First-principles data

Task: estimate the DFT-HSE06 result for Na10YSb9Te20 (C2/c).
Answer: calculated energy gap including spin-orbit interaction 1.27 eV

Task: estimate the r2SCANh result for Cu6Cd6Al5GeS18 (Pm).
Answer: calculated energy gap including spin-orbit interaction 0.76 eV, calculated density 4.11 g/cm³ and energy relative to competing phases 51 meV per atom

Q: What does DFT-HSE06 give for Bi12RhTa2ReO28 (P1)?
A: The calculated energy gap including spin-orbit interaction is 1.87 eV.

Task: estimate the DFT-HSE06 result for Al23SnB8N32 (P1).
Answer: calculated energy gap including spin-orbit interaction 2.02 eV

Task: estimate the DFT-HSE06 result for LiScU2O4Cl8 (C2/m).
Answer: calculated energy gap including spin-orbit interaction 3.24 eV

Task: estimate the r2SCANh result for Zn3Be8InTe12 (P1).
Answer: calculated energy gap including spin-orbit interaction 1.03 eV, calculated density 5.30 g/cm³ and energy relative to competing phases 69 meV per atom

Task: estimate the DFT-HSE06 result for Rb2Na4MgSc4HfO12 (Pmma).
Answer: calculated energy gap including spin-orbit interaction 5.31 eV, calculated density 4.60 g/cm³ and energy relative to competing phases 46 meV per atom

Q: What does DFT-HSE06 give for Mg3Ru(SO4)4 (C2/m)?
A: The calculated energy gap including spin-orbit interaction is 3.51 eV, the calculated density is 3.44 g/cm³ and the energy relative to competing phases is 26 meV per atom.

Q: What does r2SCANh give for Cu4Mg8Al3SiSe16 (P-42m)?
A: The calculated energy gap including spin-orbit interaction is 1.21 eV, the calculated density is 3.94 g/cm³ and the energy relative to competing phases is 63 meV per atom.

Q: What does DFT-HSE06 give for Bi12AuTa3O28 (P1)?
A: The calculated energy gap including spin-orbit interaction is 1.82 eV, the calculated density is 9.35 g/cm³ and the energy relative to competing phases is 51 meV per atom.

Q: What does r2SCANh give for PbLa3Mo6O24 (P1)?
A: The calculated energy gap including spin-orbit interaction is 1.98 eV and the calculated density is 5.20 g/cm³.

Q: What does DFT-HSE06 give for LiCd2Al5Te10 (C2)?
A: The calculated energy gap including spin-orbit interaction is 2.32 eV.

Task: estimate the r2SCANh result for Ca23HgSb8(BO3)8 (P3m1).
Answer: calculated energy gap including spin-orbit interaction 1.14 eV, calculated density 3.64 g/cm³ and energy relative to competing phases 15 meV per atom

Task: estimate the HSE06+D3 result for W4H(N2)(N3)23 (P1).
Answer: calculated energy gap including spin-orbit interaction 2.57 eV, calculated density 2.44 g/cm³ and energy relative to competing phases 767 meV per atom

Task: estimate the DFT-HSE06 result for Ga24NbB7N32 (P1).
Answer: calculated energy gap including spin-orbit interaction 1.60 eV, calculated density 5.65 g/cm³ and energy relative to competing phases 243 meV per atom

Q: What does DFT-HSE06 give for Lu8Hf3Se18 (C2)?
A: The calculated energy gap including spin-orbit interaction is 1.91 eV.